Computed values

Au2CuSn in No. 225, P = 4 GPa
functional: HSE
density of states within about 0.2 eV of the Fermi energy: 0.219 states/eV per atom
average v_F: 11.95 10⁵ m/s

VSn2Se6 in C2/m
functional: MS-PBEl
density of states within about 0.2 eV of the Fermi energy: 0.287 states/eV per atom
degree of spin polarisation around E_F: 68.55 %
largest atomic spin magnetic moment: 1.448 Bohr magnetons

Bi2FeAlO6 in No. 123
functional: OFR2
density of states within about 0.2 eV of the Fermi energy: 0.363 states/eV per atom
degree of spin polarisation around E_F: -95.02 %
largest atomic spin magnetic moment: 0.870 Bohr magnetons

Mn2Fe3Pt2Ni in No. 25
functional: r2SCAN+rVV10
remark: not the ground state
density of states within about 0.2 eV of the Fermi energy: 0.569 states/eV per atom
degree of spin polarisation around E_F: -47.62 %
largest atomic spin magnetic moment: 3.922 Bohr magnetons

ordered In0.75Al0.25Sb in No. 123
functional: DFT-LDA
remark: doubtful
density of states within about 0.2 eV of the Fermi energy: 0.548 states/eV per atom

L12 Pt3Al, (111) in-plane biaxial strain of -2%
functional: AM05
density of states within about 0.2 eV of the Fermi energy: 0.655 states/eV per atom
average v_F: 3.907 10⁵ m/s

LaNi in No. 194
functional: r²SCAN
density of states within about 0.2 eV of the Fermi energy: 0.914 states/eV per atom
average v_F: 3.703 10⁵ m/s

Ru2RhNi2Co5 in No. 166
functional: r²SCAN
density of states within about 0.2 eV of the Fermi energy: 0.862 states/eV per atom
degree of spin polarisation around E_F: -74.70 %
largest atomic spin magnetic moment: 2.193 Bohr magnetons

CrSi (chromium monosilicide) in No. 221
functional: revTPSS
density of states within about 0.2 eV of the Fermi energy: 0.943 states/eV per atom
average v_F: 3.266 10⁵ m/s
degree of spin polarisation around E_F: -36.05 %
largest atomic spin magnetic moment: 1.632 Bohr magnetons

Ag7Cu in Fm-3m
functional: PBEsol+SOC
density of states within about 0.2 eV of the Fermi energy: 0.287 states/eV per atom

Ca2MnMoO6 in I4/m
functional: MS0
remark: doubtful
density of states within about 0.2 eV of the Fermi energy: 0.286 states/eV per atom
degree of spin polarisation around E_F: -89.94 %
largest atomic spin magnetic moment: 2.068 Bohr magnetons

TaW7 in No. 71
functional: r²SCAN
density of states within about 0.2 eV of the Fermi energy: 0.334 states/eV per atom
G_Hill: 150.3 GPa
isotropic Young's modulus in the Voigt–Reuss–Hill (VRH) scheme: 387.4 GPa
Poisson's ratio (Voigt–Reuss–Hill average): 0.288
aggregate compressional wave velocity V_P: 5.172 km/s
shear sound speed (polycrystalline): 2.820 km/s

NpCo2Si2 in No. 139
functional: OFR2
remark: not the ground state
density of states within about 0.2 eV of the Fermi energy: 0.923 states/eV per atom
degree of spin polarisation around E_F: 45.76 %
largest atomic spin magnetic moment: 3.291 Bohr magnetons

TiCo2P2 in No. 139, fixed ZrCo2P2 cell
functional: HSE
density of states within about 0.2 eV of the Fermi energy: 0.252 states/eV per atom
degree of spin polarisation around E_F: -16.03 %
largest atomic spin magnetic moment: 0.784 Bohr magnetons

1T-tantalum disulphide
functional: GGA-PBEsol
density of states within about 0.2 eV of the Fermi energy: 0.521 states/eV per atom
average v_F: 5.126 10⁵ m/s

WMo2ReS8, atomically thin sheet, +1% uniaxial strain along the shortest lattice vector
functional: r2SCAN+rVV10
density of states within about 0.2 eV of the Fermi energy: 0.249 states/eV per atom